Relaxed structures from a DFT study of La at the Σ5 (310)[001] symmetric tilt grain boundary in fcc Cu

They can include metastable forms and reference structures, such as a clean host or a free molecule. Learned potentials proposed many of the starting structures, and made any amorphous part.

A periodic cell (Cu159La), relaxed in r2SCAN with the first 24 atoms held:
160
Lattice="7.1513 5.6536 0 -7.1513 5.6536 0 0 0 23.2678" pbc="T T T"
Cu 0.894 0.896 0
Cu -4.469 4.713 0
Cu -0.894 4.713 0
Cu 2.682 4.714 0
Cu -2.682 6.549 0
Cu 0.894 6.549 0
Cu 4.47 6.549 0
Cu -0.894 10.367 0
Cu -2.681 3.13 1.147
Cu 0.894 3.131 1.147
Cu -2.682 8.784 1.147
Cu 0.894 8.784 1.147
Cu -0.894 1.404 1.563
Cu -4.469 7.059 1.563
Cu -0.894 7.058 1.563
Cu 2.682 7.058 1.563
Cu -0.894 1.404 21.704
Cu -4.469 7.059 21.704
Cu -0.894 7.058 21.704
Cu 2.682 7.058 21.704
Cu -2.681 3.13 22.12
Cu 0.894 3.131 22.12
Cu -2.682 8.784 22.12
Cu 0.894 8.784 22.12
Cu -6.243 5.368 2.086
Cu -2.673 5.367 2.087
Cu 0.891 5.368 2.089
Cu 4.464 5.369 2.076
Cu -4.455 3.715 2.688
Cu -0.892 3.715 2.687
Cu 2.674 3.721 2.677
Cu -0.887 9.382 2.659
Cu 0.891 1.976 3.264
Cu -2.678 7.635 3.276
Cu 0.91 7.631 3.275
Cu 4.477 7.625 3.281
Cu -4.451 5.962 3.807
Cu -0.883 5.963 3.818
Cu 2.681 5.957 3.817
Cu 6.26 5.957 3.798
Cu 4.469 4.287 4.322
Cu 0.912 9.927 4.349
Cu -2.657 4.28 4.369
Cu 0.886 4.275 4.375
Cu -0.886 2.579 4.948
Cu 2.662 2.59 4.925
Cu 2.713 8.231 4.949
Cu -0.868 8.253 4.899
Cu 0.89 0.879 5.471
Cu 0.91 6.545 5.517
Cu 4.484 6.515 5.526
Cu -2.665 6.556 5.513
Cu -4.434 4.852 6.042
Cu -0.879 10.502 6.044
Cu 2.657 4.847 6.073
Cu -0.868 4.876 6.099
Cu -2.687 8.873 6.505
Cu -2.629 3.17 6.621
Cu 0.942 8.839 6.603
Cu 0.867 3.163 6.657
Cu -4.534 7.111 7.142
Cu -0.86 1.433 7.207
Cu 2.73 7.1 7.195
Cu -0.859 7.199 7.156
Cu -6.233 5.437 7.697
Cu 4.457 5.37 7.788
Cu -2.612 5.49 7.769
Cu 0.857 5.512 7.84
Cu -4.32 3.825 8.307
Cu -0.868 9.404 8.331
Cu -0.856 3.76 8.376
Cu 2.535 3.806 8.361
Cu -2.865 7.889 8.606
Cu 4.525 7.629 8.808
Cu 1.134 7.871 8.837
Cu 0.909 1.936 8.979
Cu -4.314 6.022 9.524
Cu 6.211 5.964 9.525
Cu 2.641 5.968 9.573
Cu 0.959 10.172 9.871
Cu 4.481 4.274 10.047
Cu -2.627 4.278 10.095
La -1.025 6.757 10.125
Cu 0.866 4.21 10.181
Cu -0.959 2.487 10.505
Cu 2.792 2.511 10.518
Cu 2.983 8.133 10.498
Cu 0.861 8.472 11.417
Cu 0.907 0.944 11.554
Cu -0.82 10.282 11.609
Cu -4.539 4.662 11.663
Cu 2.732 4.657 11.678
Cu 4.544 6.431 11.702
Cu -0.917 4.523 11.821
Cu 0.97 6.223 12.209
Cu -2.868 6.333 12.201
Cu -0.895 2.317 12.832
Cu 2.66 2.399 12.84
Cu -0.988 8.045 12.837
Cu 2.738 7.992 12.847
Cu 4.494 4.122 13.228
Cu 0.919 4.047 13.304
Cu -2.744 4.072 13.297
Cu 0.867 9.815 13.375
Cu 6.234 5.792 13.804
Cu -4.555 5.808 13.885
Cu -0.936 5.818 13.854
Cu 2.756 5.781 13.868
Cu 0.873 1.824 14.424
Cu 0.882 7.502 14.409
Cu 4.486 7.481 14.433
Cu -2.718 7.509 14.453
Cu -4.482 3.565 15.01
Cu -0.907 3.571 14.976
Cu 2.688 3.57 15.007
Cu -0.921 9.228 15.017
Cu -2.703 5.261 15.541
Cu 0.89 5.267 15.519
Cu -6.294 5.263 15.581
Cu 4.484 5.251 15.552
Cu -0.899 1.309 16.104
Cu -4.493 6.966 16.117
Cu -0.903 6.964 16.1
Cu 2.678 6.962 16.09
Cu -2.685 3.02 16.669
Cu 0.883 3.026 16.664
Cu -2.691 8.669 16.686
Cu 0.881 8.665 16.665
Cu -4.48 4.725 17.238
Cu -0.9 4.726 17.215
Cu 2.673 4.728 17.23
Cu -0.905 10.375 17.261
Cu 0.882 0.776 17.794
Cu -2.69 6.421 17.779
Cu 0.889 6.42 17.773
Cu 4.463 6.426 17.779
Cu -0.9 2.485 18.341
Cu 2.671 2.483 18.347
Cu -0.898 8.129 18.346
Cu 2.674 8.133 18.335
Cu -2.685 4.189 18.912
Cu 0.885 4.191 18.914
Cu 4.46 4.189 18.925
Cu 0.89 9.841 18.919
Cu -4.474 5.891 19.475
Cu -0.898 5.887 19.467
Cu 2.677 5.891 19.47
Cu 6.249 5.894 19.478
Cu 0.89 1.925 20.005
Cu -2.685 7.574 20.001
Cu 0.891 7.573 20
Cu 4.464 7.577 20
Cu -4.47 3.675 20.581
Cu -0.897 3.675 20.584
Cu 2.676 3.676 20.584
Cu -0.896 9.329 20.584
Cu -6.259 5.345 21.185
Cu -2.682 5.344 21.186
Cu 0.892 5.345 21.185
Cu 4.466 5.345 21.188

A periodic cell (Cu160), relaxed in r2SCAN with the first 24 atoms held:
160
Lattice="7.1513 5.6536 0 -7.1513 5.6536 0 0 0 23.2678" pbc="T T T"
Cu 0.894 0.896 0
Cu -4.469 4.713 0
Cu -0.894 4.713 0
Cu 2.682 4.714 0
Cu -2.682 6.549 0
Cu 0.894 6.549 0
Cu 4.47 6.549 0
Cu -0.894 10.367 0
Cu -2.681 3.13 1.147
Cu 0.894 3.131 1.147
Cu -2.682 8.784 1.147
Cu 0.894 8.784 1.147
Cu -0.894 1.404 1.563
Cu -4.469 7.059 1.563
Cu -0.894 7.058 1.563
Cu 2.682 7.058 1.563
Cu -0.894 1.404 21.704
Cu -4.469 7.059 21.704
Cu -0.894 7.058 21.704
Cu 2.682 7.058 21.704
Cu -2.681 3.13 22.12
Cu 0.894 3.131 22.12
Cu -2.682 8.784 22.12
Cu 0.894 8.784 22.12
Cu -6.255 5.365 2.102
Cu -2.673 5.366 2.096
Cu 0.906 5.365 2.102
Cu 4.473 5.364 2.106
Cu -4.465 3.714 2.704
Cu -0.884 3.714 2.699
Cu 2.692 3.709 2.709
Cu -0.889 9.363 2.711
Cu 0.905 1.979 3.282
Cu -2.667 7.629 3.294
Cu 0.906 7.631 3.297
Cu 4.474 7.631 3.294
Cu -4.45 5.962 3.821
Cu -0.871 5.957 3.83
Cu 2.693 5.956 3.84
Cu 6.261 5.957 3.832
Cu -2.66 4.28 4.38
Cu 0.915 4.267 4.398
Cu 4.48 4.266 4.41
Cu 0.906 9.931 4.399
Cu -0.876 2.587 4.961
Cu 2.708 2.577 4.985
Cu -0.871 8.228 4.986
Cu 2.697 8.24 4.978
Cu 0.915 0.903 5.506
Cu -2.642 6.541 5.545
Cu 4.477 6.54 5.55
Cu 0.917 6.537 5.555
Cu 2.694 4.845 6.119
Cu -4.429 4.877 6.078
Cu -0.851 4.862 6.101
Cu -0.887 10.502 6.099
Cu -2.648 3.192 6.637
Cu 0.917 3.158 6.683
Cu -2.647 8.798 6.697
Cu 0.917 8.825 6.669
Cu -0.871 1.474 7.211
Cu 2.698 7.122 7.249
Cu -4.426 7.128 7.255
Cu -0.837 7.129 7.29
Cu -6.236 5.475 7.699
Cu 4.478 5.403 7.809
Cu -2.597 5.47 7.816
Cu 0.915 5.45 7.862
Cu -4.416 3.8 8.313
Cu 2.692 3.732 8.377
Cu -0.849 3.778 8.364
Cu -0.86 9.392 8.41
Cu 4.516 7.688 8.826
Cu 0.894 1.972 8.963
Cu -2.582 7.691 8.998
Cu 0.956 7.743 8.951
Cu -4.356 6.046 9.522
Cu 6.187 6.016 9.513
Cu 2.712 5.982 9.563
Cu -0.795 6.153 9.713
Cu 0.934 10.244 9.874
Cu -2.635 4.363 10.04
Cu 0.891 4.274 10.115
Cu 4.501 4.268 10.085
Cu 2.897 8.211 10.439
Cu -0.943 2.549 10.488
Cu 2.709 2.552 10.502
Cu 0.664 8.462 11.272
Cu 0.896 1.002 11.637
Cu -4.565 4.692 11.613
Cu -0.844 10.399 11.599
Cu -0.943 4.697 11.673
Cu 2.733 4.7 11.651
Cu -2.815 6.463 11.653
Cu 4.503 6.54 11.674
Cu 0.899 6.263 11.921
Cu -1.154 8.06 12.631
Cu -0.924 2.471 12.792
Cu 2.72 2.474 12.801
Cu 2.65 8.087 12.76
Cu 0.888 4.139 13.219
Cu -2.747 4.178 13.193
Cu 4.484 4.237 13.21
Cu 0.844 9.865 13.272
Cu -4.498 5.891 13.743
Cu 6.238 5.909 13.749
Cu -0.966 5.885 13.758
Cu 2.668 5.882 13.774
Cu 0.885 1.9 14.342
Cu 0.801 7.556 14.27
Cu 4.438 7.561 14.345
Cu -2.715 7.556 14.393
Cu -4.505 3.633 14.924
Cu -0.925 3.645 14.931
Cu 2.672 3.649 14.947
Cu -0.935 9.28 14.904
Cu -6.284 5.329 15.485
Cu -2.718 5.314 15.477
Cu 0.862 5.332 15.461
Cu 4.455 5.335 15.483
Cu -0.912 1.375 16.034
Cu -4.498 7.02 16.048
Cu -0.917 7.016 16.042
Cu 2.638 7.026 16.018
Cu -2.709 3.064 16.611
Cu 0.875 3.075 16.609
Cu -2.698 8.729 16.627
Cu 0.861 8.715 16.589
Cu -4.496 4.766 17.18
Cu -0.916 4.771 17.178
Cu 2.659 4.781 17.179
Cu -0.911 10.425 17.176
Cu 0.874 0.814 17.739
Cu -2.702 6.463 17.735
Cu 0.873 6.463 17.733
Cu 4.449 6.468 17.731
Cu -0.91 2.516 18.298
Cu 2.665 2.52 18.303
Cu -0.908 8.168 18.302
Cu 2.658 8.165 18.293
Cu -2.699 4.215 18.876
Cu 0.879 4.219 18.879
Cu 4.457 4.222 18.881
Cu 0.879 9.868 18.874
Cu -4.484 5.913 19.442
Cu -0.909 5.913 19.442
Cu 2.669 5.914 19.443
Cu 6.244 5.914 19.44
Cu 0.884 1.942 19.981
Cu -2.692 7.595 19.979
Cu 0.884 7.593 19.98
Cu 4.458 7.595 19.977
Cu -4.477 3.683 20.56
Cu -0.902 3.684 20.561
Cu 2.675 3.686 20.563
Cu -0.9 9.338 20.562
Cu -6.264 5.352 21.166
Cu -2.689 5.35 21.168
Cu 0.887 5.351 21.169
Cu 4.465 5.352 21.17

A periodic cell (Cu159La), relaxed in r2SCAN with the first 24 atoms held:
160
Lattice="7.1513 5.6536 0 -7.1513 5.6536 0 0 0 23.2678" pbc="T T T"
Cu 0.894 0.896 0
Cu -4.469 4.713 0
Cu -0.894 4.713 0
Cu 2.682 4.714 0
Cu -2.682 6.549 0
Cu 0.894 6.549 0
Cu 4.47 6.549 0
Cu -0.894 10.367 0
Cu -2.681 3.13 1.147
Cu 0.894 3.131 1.147
Cu -2.682 8.784 1.147
Cu 0.894 8.784 1.147
Cu -0.894 1.404 1.563
Cu -4.469 7.059 1.563
Cu -0.894 7.058 1.563
Cu 2.682 7.058 1.563
Cu -0.894 1.404 21.704
Cu -4.469 7.059 21.704
Cu -0.894 7.058 21.704
Cu 2.682 7.058 21.704
Cu -2.681 3.13 22.12
Cu 0.894 3.131 22.12
Cu -2.682 8.784 22.12
Cu 0.894 8.784 22.12
Cu -6.258 5.353 2.082
Cu -2.686 5.355 2.082
Cu 0.896 5.356 2.076
Cu 4.474 5.352 2.082
Cu -4.472 3.691 2.685
Cu -0.894 3.701 2.671
Cu 2.688 3.697 2.68
Cu -0.892 9.346 2.688
Cu 0.897 1.948 3.266
Cu -2.68 7.603 3.263
Cu 0.893 7.6 3.271
Cu 4.467 7.598 3.262
Cu -4.471 5.922 3.797
Cu -0.892 5.925 3.794
Cu 2.687 5.921 3.792
Cu 6.261 5.921 3.803
Cu -2.683 4.222 4.344
Cu 0.9 4.237 4.336
Cu 4.477 4.228 4.363
Cu 0.893 9.878 4.358
Cu -0.898 2.538 4.903
Cu 2.696 2.536 4.924
Cu -0.898 8.182 4.94
Cu 2.685 8.168 4.936
Cu 0.902 0.825 5.487
Cu -2.678 6.48 5.473
Cu 0.897 6.475 5.493
Cu 4.469 6.481 5.487
Cu -4.455 4.762 6.024
Cu -0.897 4.785 6.022
Cu 2.693 4.806 6.036
Cu -0.892 10.442 6.059
Cu -2.683 3.08 6.622
Cu 0.894 3.106 6.553
Cu -2.679 8.742 6.639
Cu 0.896 8.718 6.603
Cu -0.894 1.432 7.119
Cu -4.444 7.02 7.154
Cu -0.909 7.027 7.182
Cu 2.698 7.055 7.218
Cu -6.196 5.3 7.69
Cu -2.686 5.329 7.689
Cu 0.891 5.368 7.718
Cu 4.469 5.389 7.745
Cu 2.629 3.651 8.223
Cu -4.487 3.654 8.311
Cu -0.858 3.685 8.273
Cu -0.867 9.29 8.295
Cu 0.952 1.938 8.751
Cu -2.703 7.448 8.893
Cu 0.859 7.589 8.858
Cu 4.513 7.639 8.97
Cu 6.389 5.925 9.224
Cu -4.556 5.888 9.502
Cu -0.844 5.93 9.501
Cu 2.691 5.91 9.479
Cu 4.383 4.022 9.777
Cu -2.667 4.368 9.884
Cu 0.93 4.291 9.971
Cu 0.782 9.914 10.183
Cu -0.61 2.49 10.422
Cu 2.518 8.126 10.447
Cu 2.633 2.462 10.455
Cu -0.928 8.152 10.478
Cu 1.052 0.844 11.622
Cu -2.632 2.847 11.639
Cu 2.608 4.619 11.63
Cu -4.4 4.677 11.631
Cu -0.896 4.694 11.631
La 5.177 5.779 11.635
Cu 0.852 6.527 11.63
Cu -2.694 6.592 11.64
Cu -0.602 2.489 12.844
Cu 2.617 2.462 12.813
Cu 2.512 8.133 12.819
Cu -0.926 8.159 12.784
Cu 0.778 9.919 13.082
Cu 0.931 4.296 13.293
Cu -2.668 4.378 13.383
Cu 4.373 4.018 13.487
Cu -4.563 5.888 13.762
Cu -0.84 5.935 13.761
Cu 2.69 5.912 13.786
Cu 6.386 5.927 14.049
Cu 4.515 7.644 14.301
Cu -2.705 7.444 14.362
Cu 0.859 7.595 14.407
Cu 0.95 1.94 14.524
Cu -4.488 3.657 14.956
Cu -0.86 3.689 14.991
Cu 2.624 3.653 15.046
Cu -0.873 9.29 14.968
Cu 0.891 5.372 15.548
Cu 4.466 5.389 15.52
Cu -6.198 5.3 15.575
Cu -2.686 5.333 15.577
Cu 2.697 7.056 16.046
Cu -4.442 7.02 16.111
Cu -0.91 7.031 16.083
Cu -0.898 1.436 16.151
Cu -2.684 3.084 16.645
Cu -2.679 8.742 16.628
Cu 0.892 3.108 16.716
Cu 0.896 8.72 16.663
Cu -4.455 4.765 17.244
Cu -0.9 4.788 17.243
Cu 2.692 4.808 17.232
Cu -0.895 10.442 17.205
Cu 0.902 0.826 17.778
Cu -2.676 6.482 17.794
Cu 0.897 6.478 17.774
Cu 4.467 6.483 17.778
Cu 2.695 2.536 18.343
Cu -0.898 8.185 18.328
Cu 2.684 8.168 18.33
Cu -0.902 2.54 18.365
Cu -2.682 4.225 18.923
Cu 0.899 4.239 18.93
Cu 4.477 4.228 18.903
Cu 0.892 9.879 18.908
Cu -4.471 5.924 19.47
Cu -0.891 5.926 19.474
Cu 2.685 5.922 19.475
Cu 6.259 5.921 19.462
Cu 0.895 1.95 19.999
Cu -2.678 7.605 20.004
Cu 0.894 7.601 19.997
Cu 4.468 7.599 20.004
Cu -4.473 3.691 20.581
Cu -0.894 3.703 20.597
Cu 2.686 3.697 20.588
Cu -0.893 9.347 20.581
Cu -6.258 5.355 21.183
Cu -2.685 5.357 21.184
Cu 0.898 5.357 21.192
Cu 4.475 5.354 21.183

A slab (Cu159La), relaxed in r2SCAN with the first 24 atoms held:
160
Lattice="7.1513 5.6536 0 -7.1513 5.6536 0 0 0 35.08" pbc="T T F"
Cu -0.896 1.426 16.55
Cu -4.472 7.081 16.55
Cu -0.896 7.08 16.55
Cu 2.679 7.08 16.55
Cu -2.684 3.153 16.962
Cu 0.891 3.153 16.962
Cu -2.684 8.807 16.962
Cu 0.891 8.807 16.962
Cu 0.891 0.918 18.105
Cu -4.472 4.739 18.09
Cu -0.896 4.739 18.09
Cu 2.679 4.74 18.09
Cu -2.684 6.572 18.105
Cu 0.891 6.572 18.105
Cu 4.467 6.572 18.105
Cu -0.896 10.393 18.09
Cu -2.684 3.146 19.253
Cu 0.891 3.147 19.253
Cu -2.684 8.8 19.253
Cu 0.891 8.8 19.253
Cu -0.896 1.416 19.671
Cu -4.472 7.071 19.671
Cu -0.896 7.07 19.671
Cu 2.679 7.07 19.671
Cu -4.465 4.874 6.497
Cu -0.89 4.873 6.497
Cu 2.686 4.873 6.497
Cu -0.89 10.528 6.498
Cu 0.899 0.873 7.001
Cu -2.677 6.527 7.001
Cu 0.898 6.526 7.001
Cu 4.474 6.527 7.001
Cu -0.89 2.56 7.477
Cu 2.686 2.56 7.477
Cu -0.89 8.214 7.478
Cu 2.686 8.213 7.477
Cu -2.677 4.226 8.012
Cu 0.898 4.226 8.012
Cu 4.474 4.226 8.013
Cu 0.898 9.88 8.013
Cu -4.466 5.981 8.636
Cu -0.89 5.981 8.636
Cu 2.685 5.981 8.636
Cu 6.261 5.981 8.637
Cu 0.897 2.027 9.194
Cu -2.679 7.681 9.194
Cu 0.897 7.681 9.193
Cu 4.473 7.681 9.194
Cu -4.467 3.709 9.75
Cu -0.892 3.709 9.75
Cu 2.684 3.709 9.75
Cu -0.892 9.363 9.75
Cu -6.255 5.392 10.313
Cu -2.68 5.392 10.312
Cu 0.896 5.392 10.312
Cu 4.472 5.392 10.312
Cu -0.892 1.436 10.885
Cu -4.467 7.09 10.885
Cu -0.892 7.089 10.885
Cu 2.684 7.089 10.885
Cu -2.68 3.132 11.455
Cu 0.895 3.133 11.454
Cu -2.68 8.786 11.454
Cu 0.895 8.786 11.454
Cu -4.468 4.827 12.017
Cu -0.892 4.827 12.017
Cu 2.683 4.827 12.017
Cu -0.892 10.481 12.017
Cu 0.895 0.863 12.578
Cu -2.681 6.516 12.579
Cu 0.895 6.516 12.579
Cu 4.471 6.516 12.578
Cu -0.893 2.563 13.146
Cu 2.683 2.562 13.145
Cu -0.893 8.216 13.145
Cu 2.682 8.216 13.145
Cu -2.683 4.261 13.719
Cu 0.893 4.261 13.719
Cu 4.469 4.261 13.719
Cu 0.893 9.915 13.718
Cu -4.471 5.954 14.284
Cu -0.895 5.954 14.285
Cu 2.68 5.954 14.284
Cu 6.256 5.954 14.285
Cu 0.892 1.977 14.824
Cu -2.684 7.631 14.825
Cu 0.892 7.631 14.824
Cu 4.468 7.631 14.824
Cu -4.472 3.718 15.404
Cu -0.896 3.718 15.404
Cu 2.679 3.717 15.404
Cu -0.896 9.371 15.405
Cu -6.259 5.379 16.006
Cu -2.684 5.379 16.006
Cu 0.892 5.379 16.006
Cu 4.468 5.379 16.006
Cu -6.259 5.371 20.201
Cu -2.684 5.373 20.201
Cu 0.89 5.373 20.201
Cu 4.466 5.371 20.201
Cu -4.472 3.711 20.803
Cu -0.897 3.712 20.804
Cu 2.679 3.71 20.805
Cu -0.897 9.364 20.802
Cu 0.891 1.969 21.393
Cu -2.684 7.624 21.391
Cu 0.892 7.623 21.391
Cu 4.468 7.623 21.392
Cu -4.469 5.944 21.93
Cu -0.896 5.944 21.932
Cu 2.68 5.944 21.93
Cu 6.256 5.942 21.926
Cu -2.68 4.254 22.49
Cu 0.892 4.256 22.491
Cu 4.47 4.253 22.492
Cu 0.892 9.907 22.491
Cu -0.894 2.556 23.07
Cu 2.681 2.558 23.069
Cu -0.894 8.215 23.066
Cu 2.682 8.211 23.069
Cu 0.888 0.853 23.63
Cu -2.68 6.517 23.634
Cu 0.892 6.518 23.634
Cu 4.476 6.507 23.63
Cu -4.47 4.82 24.189
Cu -0.894 4.82 24.202
Cu 2.682 4.821 24.189
Cu -0.894 10.467 24.202
Cu -2.678 3.114 24.765
Cu 0.89 3.114 24.765
Cu -2.68 8.786 24.772
Cu 0.893 8.787 24.772
Cu -0.893 1.412 25.343
Cu -4.477 7.088 25.326
Cu -0.893 7.107 25.331
Cu 2.69 7.088 25.326
Cu -6.249 5.416 25.89
Cu -2.69 5.402 25.876
Cu 0.901 5.401 25.877
Cu 4.462 5.415 25.889
Cu -4.445 3.714 26.431
Cu -0.893 3.66 26.431
Cu 2.659 3.714 26.431
Cu -0.892 9.358 26.512
Cu -2.659 7.634 27.048
Cu 0.877 7.634 27.047
Cu 0.907 1.942 27.091
Cu 4.461 7.595 27.091
Cu -0.893 5.896 27.524
Cu -4.404 5.98 27.626
Cu 2.621 5.978 27.624
Cu 6.259 5.916 27.663
Cu -2.66 4.259 28.097
Cu 0.875 4.26 28.096
Cu 4.403 4.323 28.066
Cu 0.965 9.978 28.066
Cu -0.893 2.591 28.59
Cu 2.723 2.636 28.588
Cu 2.645 8.288 28.588
La -0.889 8.086 29.32

A slab (Cu159La), relaxed in r2SCAN with the first 24 atoms held:
160
Lattice="7.1513 5.6536 0 -7.1513 5.6536 0 0 0 35.08" pbc="T T F"
Cu -0.896 1.426 16.55
Cu -4.472 7.081 16.55
Cu -0.896 7.08 16.55
Cu 2.679 7.08 16.55
Cu -2.684 3.153 16.962
Cu 0.891 3.153 16.962
Cu -2.684 8.807 16.962
Cu 0.891 8.807 16.962
Cu 0.891 0.918 18.105
Cu -4.472 4.739 18.09
Cu -0.896 4.739 18.09
Cu 2.679 4.74 18.09
Cu -2.684 6.572 18.105
Cu 0.891 6.572 18.105
Cu 4.467 6.572 18.105
Cu -0.896 10.393 18.09
Cu -2.684 3.146 19.253
Cu 0.891 3.147 19.253
Cu -2.684 8.8 19.253
Cu 0.891 8.8 19.253
Cu -0.896 1.416 19.671
Cu -4.472 7.071 19.671
Cu -0.896 7.07 19.671
Cu 2.679 7.07 19.671
La -2.68 6.929 6.069
Cu -4.607 4.72 6.439
Cu -0.756 4.721 6.442
Cu 2.627 4.858 6.495
Cu -0.833 10.511 6.494
Cu 0.943 0.875 6.965
Cu 0.849 6.527 6.968
Cu 4.473 6.494 6.979
Cu -0.882 2.513 7.476
Cu 2.675 8.165 7.474
Cu 2.551 2.65 7.569
Cu -0.758 8.302 7.569
Cu -2.681 4.228 7.893
Cu 4.474 4.204 7.964
Cu 0.864 4.275 8.102
Cu 0.929 9.929 8.102
Cu -4.407 5.994 8.565
Cu -0.951 5.994 8.569
Cu 2.688 5.969 8.639
Cu 6.256 5.969 8.638
Cu -2.681 7.683 9.141
Cu 0.869 2.005 9.215
Cu 0.922 7.66 9.216
Cu 4.473 7.669 9.177
Cu -4.441 3.709 9.737
Cu -0.92 3.711 9.738
Cu 2.688 3.724 9.791
Cu -0.897 9.377 9.79
Cu -6.242 5.396 10.324
Cu -2.681 5.393 10.264
Cu 0.883 5.398 10.325
Cu 4.471 5.389 10.313
Cu -0.903 1.433 10.891
Cu -4.458 7.088 10.861
Cu -0.903 7.089 10.863
Cu 2.695 7.087 10.891
Cu -2.681 3.133 11.449
Cu 0.886 3.134 11.454
Cu -2.681 8.783 11.46
Cu 0.903 8.786 11.453
Cu -4.458 4.828 12.009
Cu -0.905 4.829 12.01
Cu 2.685 4.831 12.033
Cu -0.895 10.484 12.034
Cu 0.9 0.865 12.57
Cu -2.682 6.514 12.561
Cu 0.889 6.519 12.571
Cu 4.47 6.517 12.587
Cu -0.897 2.566 13.147
Cu 2.681 2.562 13.138
Cu -0.895 8.216 13.139
Cu 2.683 8.219 13.147
Cu -2.684 4.262 13.721
Cu 0.887 4.264 13.716
Cu 4.468 4.262 13.727
Cu 0.898 9.917 13.716
Cu -4.468 5.956 14.28
Cu -0.898 5.956 14.281
Cu 2.675 5.957 14.288
Cu 6.26 5.956 14.288
Cu 0.893 1.978 14.82
Cu -2.684 7.63 14.819
Cu 0.89 7.632 14.82
Cu 4.467 7.631 14.826
Cu -4.472 3.719 15.406
Cu -0.898 3.72 15.405
Cu 2.677 3.718 15.403
Cu -0.893 9.371 15.402
Cu -6.257 5.38 16.006
Cu -2.685 5.38 16.007
Cu 0.889 5.38 16.006
Cu 4.468 5.379 16.008
Cu -6.26 5.373 20.2
Cu -2.685 5.373 20.2
Cu 0.892 5.373 20.2
Cu 4.466 5.373 20.2
Cu -4.472 3.712 20.801
Cu -0.897 3.713 20.802
Cu 2.679 3.714 20.802
Cu -0.897 9.366 20.802
Cu 0.892 1.97 21.393
Cu -2.684 7.623 21.394
Cu 0.892 7.623 21.394
Cu 4.468 7.623 21.393
Cu -4.47 5.944 21.932
Cu -0.895 5.944 21.933
Cu 2.681 5.945 21.933
Cu 6.257 5.945 21.932
Cu -2.683 4.255 22.489
Cu 0.893 4.256 22.489
Cu 4.469 4.256 22.489
Cu 0.894 9.909 22.489
Cu -0.895 2.56 23.068
Cu 2.681 2.561 23.067
Cu -0.895 8.213 23.067
Cu 2.681 8.213 23.069
Cu 0.893 0.859 23.638
Cu -2.684 6.513 23.638
Cu 0.892 6.513 23.639
Cu 4.468 6.513 23.638
Cu -4.472 4.822 24.197
Cu -0.897 4.823 24.197
Cu 2.679 4.822 24.196
Cu -0.896 10.476 24.196
Cu -2.684 3.127 24.764
Cu 0.891 3.127 24.763
Cu -2.684 8.781 24.764
Cu 0.892 8.78 24.764
Cu -0.896 1.441 25.335
Cu -4.471 7.095 25.333
Cu -0.896 7.095 25.334
Cu 2.68 7.094 25.335
Cu -6.259 5.411 25.894
Cu -2.684 5.412 25.894
Cu 0.892 5.412 25.894
Cu 4.467 5.412 25.893
Cu -4.47 3.712 26.444
Cu -0.894 3.713 26.444
Cu 2.681 3.712 26.443
Cu -0.895 9.366 26.443
Cu 0.894 1.957 27.069
Cu -2.682 7.611 27.069
Cu 0.894 7.611 27.069
Cu 4.47 7.611 27.069
Cu -4.47 5.944 27.608
Cu -0.895 5.945 27.609
Cu 2.681 5.944 27.609
Cu 6.257 5.944 27.609
Cu -2.681 4.256 28.083
Cu 0.894 4.257 28.083
Cu 4.47 4.256 28.081
Cu 0.894 9.91 28.082
Cu -0.893 2.602 28.584
Cu 2.682 2.602 28.584
Cu -0.894 8.257 28.583
Cu 2.682 8.257 28.584
